Q: What does r2SCAN+rVV10 give for Ge-substituted Pca2₁ Hf0.5Zr0.5O2, 6.25% of cation sites (Hf15Zr15Ge2O64 SQS (one configuration), (001) film strained biaxially by +2%, collective polarization reversal, o-t-o path) (remark: not checked against measurements; the path passes a structure below both polar states; the tetragonal structure is distorted)?
A: The barrier height for polarization switching is 12.6 meV per formula unit.

Task: estimate the DFT-r2SCAN result for Zr-substituted Pca2₁ HfO2, 75% of cation sites (zero stress, single Zr24Hf8O64 SQS, lowest-energy unconstrained switching path found, 32 f.u. reversed) (remark: not checked against measurements; its saddle is one of uniform reversal).
Answer: barrier height for polarization switching 50.2 meV per formula unit

Q: What does HSE06 on r2SCAN+rVV10 geometries give for polar orthorhombic (Pca21) HfO2 with Pb on 6.25% of the cation sites and compensating vacancies on 3.12% of the O sites (no applied stress, Hf30Pb2O62 quasirandom supercell (one configuration), homogeneous reversal via polar-spacer layer interchange) (remark: not checked against measurements)?
A: The barrier height for polarization switching is 73.6 meV per formula unit.

Q: What does DFT (LDA) give for wurtzite ZnO with 33.3% Mg on the cation sublattice (film orientation (0001), +3% biaxial strain, single quasi-random Zn32Mg16O48 supercell, lowest unconstrained path located for switching 48 formula units) (remark: not checked against measurements)?
A: The barrier height for polarization switching is 45.7 meV per formula unit.

Q: What does r2SCAN+rVV10 give for polar orthorhombic (Pca21) ZrO2 with La on 3.12% of the cation sites, Gd on 3.12% of the cation sites and compensating vacancies on 1.56% of the O sites (stress-free, one quasi-random Zr30LaGdO63 cell, lowest unconstrained path found for polarization reversal in 32 formula units) (remark: not checked against measurements)?
A: The barrier height for polarization switching is 32.7 meV per formula unit.

Task: estimate the HSE06 on r2SCAN+rVV10 geometries result for wurtzite AlN with 8.33% Gd on the cation sublattice (biaxially strained (+3%) (0001) film, single Al44Gd4N48 SQS, coherent polarization reversal through the layered hexagonal phase) (remark: not checked against measurements).
Answer: barrier height for polarization switching 225.2 meV per formula unit

Q: What does DFT-r2SCAN give for Zn/Si co-substituted wurtzite AlN with cation-site fractions of 8.33% Zn and 8.33% Si (biaxially strained (-1%) (0001) film, single Al40Zn4Si4N48 SQS, coherent polarization reversal through the layered hexagonal phase) (remark: not checked against measurements)?
A: The barrier height for polarization switching is 534.1 meV per formula unit, the relative energy of the reversed state (initial state = 0, dopants not redistributed) is 0.8 meV per formula unit and the c-axis spontaneous polarization, half the polarization change on switching is 140.8 μC/cm².

Task: estimate the DFT (LDA) result for wz-Al0.75Sc0.25N with Si and compensating vacancies on 6.25% and 2.08% of the cation lattice sites, respectively (zero stress, single Al32Sc12Si3N48 SQS, lowest-energy unconstrained switching path found, 48 f.u. reversed) (remark: not checked against measurements).
Answer: barrier height for polarization switching 64.3 meV per formula unit

Q: What does DFT-PBEsol give for polar orthorhombic (Pca21) HfO2 with Mg on 3.12% of the cation sites and compensating vacancies on 1.56% of the O sites (ε = -3% (biaxial), (001) film, Hf31MgO63 SQS supercell, uniform P reversal, spacer and polar layers trading places) (remark: not checked against measurements)?
A: The barrier height for polarization switching is 80.9 meV per formula unit, the relative energy of the reversed state (initial state = 0, dopants not redistributed) is 28.2 meV per formula unit and the c-axis spontaneous polarization, half the polarization change on switching is 59.9 μC/cm².

Q: What does DFT-r2SCAN give for polar orthorhombic (Pca21) HfO2 with La on 6.25% of the cation sites and Ta on 6.25% of the cation sites (stress-free, one quasi-random Hf28La2Ta2O64 cell, uniform polarization reversal with oxygen crossing the cation planes, through Pbcm) (remark: not checked against measurements)?
A: The barrier height for polarization switching is 162.1 meV per formula unit, the relative energy of the reversed state (initial state = 0, dopants not redistributed) is 0.8 meV per formula unit and the c-axis spontaneous polarization, half the polarization change on switching is 69.8 μC/cm².

Q: What does DFT-PBEsol give for the polar Pca2₁ phase of ZrO2 with 6.25 cat.% La and 6.25 cat.% Ta (zero pressure, single Zr28La2Ta2O64 SQS realization, uniform (no nucleation or domain walls) switching through the tetragonal phase) (remark: not checked against measurements; probably an upper bound)?
A: The barrier height for polarization switching is 29.8 meV per formula unit.

Task: estimate the DFT-r2SCAN result for polar orthorhombic (Pca21) HfO2 with Ti on 6.25% of the cation sites (stress-free, one quasi-random Hf30Ti2O64 cell, lowest unconstrained path found for polarization reversal in 32 formula units) (remark: not checked against measurements).
Answer: barrier height for polarization switching 63.1 meV per formula unit

Q: What does DFT (LDA) give for polar orthorhombic (Pca21) ZrO2 with Gd on 12.5% of the cation sites and Nb on 12.5% of the cation sites (stress-free, one quasi-random Zr24Gd4Nb4O64 cell, lowest unconstrained path found for polarization reversal in 32 formula units) (remark: not checked against measurements; the saddle is unconfirmed)?
A: The barrier height for polarization switching is 11.9 meV per formula unit.

Q: What does DFT-r2SCAN give for the polar Pca2₁ phase of Hf0.5Zr0.5O2 with 6.25 cat.% La and 6.25 cat.% Ta (zero stress, single Hf14Zr14La2Ta2O64 SQS, lowest-energy unconstrained switching path found, 32 f.u. reversed) (remark: not checked against measurements)?
A: The barrier height for polarization switching is 32.5 meV per formula unit.

Q: What does r2SCAN+rVV10 give for polar orthorhombic (Pca21) ZrO2 with Ca on 3.12% of the cation sites and compensating vacancies on 1.56% of the O sites (film orientation (001), -2% biaxial strain, single quasi-random Zr31CaO63 supercell, lowest unconstrained path located for switching 32 formula units) (remark: not checked against measurements)?
A: The barrier height for polarization switching is 25.9 meV per formula unit.

Task: estimate the r2SCAN+rVV10 result for polar orthorhombic (Pca21) HfO2 with Al on 12.5% of the cation sites, Ti on 6.25% of the cation sites and compensating vacancies on 3.12% of the O sites (stress-free, one quasi-random Hf26Al4Ti2O62 cell, uniform polarization reversal with the polar and spacer layers swapping roles) (remark: not checked against measurements; the polar phase is strongly distorted).
Answer: barrier height for polarization switching 40.4 meV per formula unit, relative energy of the reversed state (initial state = 0, dopants not redistributed) 9.7 meV per formula unit and c-axis spontaneous polarization, half the polarization change on switching 41.7 μC/cm²

Task: estimate the DFT-PBEsol result for Zn/Ta co-substituted wurtzite AlN with cation-site fractions of 16.7% Zn and 8.33% Ta (σ = 0, Al36Zn8Ta4N48 SQS (one configuration), homogeneous P reversal, wurtzite → h-BN-like → inverted wurtzite) (remark: not checked against measurements).
Answer: barrier height for polarization switching 172.0 meV per formula unit, relative energy of the reversed state (initial state = 0, dopants not redistributed) 2.0 meV per formula unit and c-axis spontaneous polarization, half the polarization change on switching 130.3 μC/cm²

Q: What does r2SCAN+rVV10 give for Hf0.5Zr0.5O2 in the polar orthorhombic Pca2_1 phase (-1% biaxially strained (111) film, disorder represented by a single Hf16Zr16O64 SQS, concerted polarization flip via Pbcm as the oxygens pass between cations from one side of their plane to the other) (remark: not checked against measurements)?
A: The barrier height for polarization switching is 143.1 meV per formula unit, the c-axis spontaneous polarization, half the polarization change on switching is 66.2 μC/cm² and the out-of-plane spontaneous polarisation is 39.1 μC/cm².

Task: estimate the DFT-PBEsol result for HfO2 in the polar orthorhombic Pca2_1 phase ((101)-oriented layer strained biaxially by -2%, whole-crystal polarization flip in which oxygen goes through the planes of metal atoms, by way of Pbcm) (remark: not checked against measurements).
Answer: barrier height for polarization switching 149.1 meV per formula unit and c-axis spontaneous polarization, half the polarization change on switching 66.5 μC/cm²

Q: What does HSE06 on r2SCAN+rVV10 geometries give for polar orthorhombic (Pca21) ZrO2 with Cd on 3.12% of the cation sites and compensating vacancies on 1.56% of the O sites (stress-free, one quasi-random Zr31CdO63 cell, uniform polarization reversal through the tetragonal structure) (remark: not checked against measurements)?
A: The barrier height for polarization switching is 30.7 meV per formula unit.

Q: What does DFT-r2SCAN give for wurtzite GaN with Be on 18.8% of the cation sites and compensating vacancies on 6.25% of the N sites (stress-free, one quasi-random Ga39Be9N45 cell, lowest unconstrained path found for polarization reversal in 48 formula units) (remark: not checked against measurements)?
A: The barrier height for polarization switching is 95.7 meV per formula unit.

Task: estimate the DFT-PBEsol result for the polar Pca2₁ phase of Hf0.5Zr0.5O2 with 6.25 cat.% Gd and 6.25 cat.% Ta (zero stress, single Hf14Zr14Gd2Ta2O64 SQS, lowest-energy unconstrained switching path found, 32 f.u. reversed) (remark: not checked against measurements; its saddle is one of uniform reversal).
Answer: barrier height for polarization switching 42.4 meV per formula unit

Q: What does DFT (LDA) give for o-HfO2:Zr (Pca2₁, 50% of cations) with the dopants filling successive neighbouring cation planes stacked along [100] (stress-free conditions, Hf16Zr16O64 computational cell, 32 formula units reversing polarization by the lowest-barrier unconstrained path located) (remark: not checked against measurements)?
A: The barrier height for polarization switching is 53.9 meV per formula unit.

Task: estimate the HSE06 on r2SCAN+rVV10 geometries result for Mg/Hf co-substituted wurtzite AlN with cation-site fractions of 8.33% Mg and 8.33% Hf (σ = 0, Al40Mg4Hf4N48 SQS (one configuration), homogeneous P reversal, wurtzite → h-BN-like → inverted wurtzite) (remark: not checked against measurements).
Answer: barrier height for polarization switching 148.0 meV per formula unit

Q: What does HSE06 on r2SCAN+rVV10 geometries give for polar orthorhombic (Pca21) ZrO2 with Bi on 6.25% of the cation sites and compensating vacancies on 1.56% of the O sites (zero stress, single Zr30Bi2O63 SQS, lowest-energy unconstrained switching path found, 32 f.u. reversed) (remark: not checked against measurements)?
A: The barrier height for polarization switching is 32.4 meV per formula unit.

Q: What does r2SCAN+rVV10 give for Ti-substituted Pca2₁ HfO2, 6.25% of cation sites (0% biaxially strained (111) film, disorder represented by a single Hf30Ti2O64 SQS, concerted polarization flip via Pbcm as the oxygens pass between cations from one side of their plane to the other) (remark: not checked against measurements)?
A: The barrier height for polarization switching is 155.5 meV per formula unit, the relative energy of the reversed state (initial state = 0, dopants not redistributed) is 0.1 meV per formula unit, the c-axis spontaneous polarization, half the polarization change on switching is 68.9 μC/cm² and the out-of-plane spontaneous polarisation is 40.2 μC/cm².

Q: What does DFT-r2SCAN give for polar orthorhombic (Pca2_1) ZrO2, Y on 3.12% of cation sites, Ga on 3.12% of cation sites, compensating O vacancies on 1.56% of O sites (zero pressure, single Zr30YGaO63 SQS realization, uniform (no nucleation or domain walls) switching through the tetragonal phase) (remark: not checked against measurements)?
A: The barrier height for polarization switching is 23.7 meV per formula unit, the relative energy of the reversed state (initial state = 0, dopants not redistributed) is 20.2 meV per formula unit and the c-axis spontaneous polarization, half the polarization change on switching is 40.6 μC/cm².

Q: What does DFT-PBEsol give for wurtzite AlN with 8.33% Sc on the cation sublattice (film orientation (0001), -2% biaxial strain, single quasi-random Al44Sc4N48 supercell, lowest unconstrained path located for switching 48 formula units) (remark: not checked against measurements)?
A: The barrier height for polarization switching is 85.9 meV per formula unit.

Q: What does r2SCAN+rVV10 give for wurtzite Al0.75Sc0.25N with 16.7% La on the cation sublattice (biaxially strained (-3%) (0001) film, single Al28Sc12La8N48 SQS, coherent polarization reversal through the layered hexagonal phase) (remark: not checked against measurements)?
A: The barrier height for polarization switching is 413.2 meV per formula unit, the relative energy of the reversed state (initial state = 0, dopants not redistributed) is -5.9 meV per formula unit and the c-axis spontaneous polarization, half the polarization change on switching is 120.2 μC/cm².

Q: What does DFT-PBEsol give for polar orthorhombic (Pca21) HfO2 with Sc on 6.25% of the cation sites and F on 3.12% of the anion sites (stress-free, one quasi-random Hf30Sc2O62F2 cell, uniform polarization reversal with oxygen crossing the cation planes, through Pbcm) (remark: not checked against measurements)?
A: The barrier height for polarization switching is 159.7 meV per formula unit, the relative energy of the reversed state (initial state = 0, dopants not redistributed) is 0.0 meV per formula unit and the c-axis spontaneous polarization, half the polarization change on switching is 66.1 μC/cm².

Q: What does HSE06 on r2SCAN+rVV10 geometries give for wurtzite AlN with 8.33% Er on the cation sublattice (σ = 0, Al44Er4N48 SQS (one configuration), homogeneous P reversal, wurtzite → h-BN-like → inverted wurtzite) (remark: not checked against measurements)?
A: The barrier height for polarization switching is 213.1 meV per formula unit.

Q: What does DFT (LDA) give for the polar Pca2₁ phase of ZrO2 with 12.5 cat.% In and 12.5 cat.% Ta (zero stress, single Zr24In4Ta4O64 SQS, lowest-energy unconstrained switching path found, 32 f.u. reversed) (remark: not checked against measurements)?
A: The barrier height for polarization switching is 34.5 meV per formula unit.